r²SCAN run on Zr6Pd16Ga7 [Fm-3m], (111) surface finished: surface energy σ = 1.65 J m⁻²
HSE06 run on Mo2CaO7 [P21, no. 4] finished: calculated minimum direct band gap = 5.29 eV, calculated E_g^SOC = 5.28 eV, ρ = 3.00 g/cm³, signed distance to the hull of all other phases (positive above) = 47 meV atom⁻¹
SCAN run on Sc3O [P-3m1, no. 164] finished: atomic volume = 18.9 A^3/atom
HSE06 run on silicon ditelluride [I-42d, no. 122] finished: calculated minimum direct band gap = 2.15 eV, calculated E_g^SOC = 1.36 eV
LDA run on Re2B [Fddd] finished: E_form = -0.20 eV per atom
r2SCAN+rVV10 run on AgYTe2 [P-421m, no. 113] finished: modulus of elasticity in shear = 23 GPa, Young's modulus = 59 GPa
r2SCAN+rVV10 run on Rb2WO3F4 [Cmc21, no. 36] finished: atomic volume = 16.7 A^3/atom
r²SCAN run on Ga7Co16Hf6 [Fm-3m, no. 225] finished: bulk modulus B_0 = 154 GPa
r²SCAN run on Ir4Ti3Hf [I4/mmm, no. 139] finished: modulus of elasticity in shear = 86 GPa, Young's modulus = 231 GPa
r2SCAN+rVV10 run on NiRhBi4 [Cm] finished: ρ = 11.44 g/cm³, signed distance to the hull of all other phases (positive above) = 34 meV atom⁻¹, atomization energy per atom = 3.57 eV per atom, DOS at E_F = 0.52 per eV per atom
r²SCAN run on Fe3Pt2Al [P2/m] (remark: the magnetic order is undecided) finished: total magnetic moment per atom = 1.52 μB per atom
r2SCAN+rVV10 run on MgPb3S4 [R-3m, no. 166] finished: shallow-donor binding energy in the hydrogenic effective-mass approximation = 1.0 meV, donor Bohr radius = 97.9 Å, static permittivity ε_s in the screened Coulomb potential of a point charge = 76.1